[r2SCAN with spin-orbit coupling] half-Heusler ZrIrAs (space group F-43m, cubic): spin-orbit split-off energy ΔSO (r2SCAN) = 0.672 eV, valence-band-edge spin splitting calculated with r²SCAN = 2 meV, r2SCAN spin splitting at the conduction band minimum = 0.000 meV, Rashba parameter at the conduction band minimum (r2SCAN) = 0.00 eV Å, valley splitting at the valence band maximum (r2SCAN) = 0.000 meV